DFT results

an O vacancy with added NH near the interface of amorphous Al2O3 on amorphous InGa3Zn2O8, 0.7 Å into the amorphous Al2O3 from interface 1 | DFT-HSE06 (remark: one site in one model; shallow levels aren't counted; includes a wider rearrangement of the stack) | q(EF = E_VBM), a-InGa3Zn2O8: 2 e | equilibrium charge state at EF = EC in a-InGa3Zn2O8: 0.00 e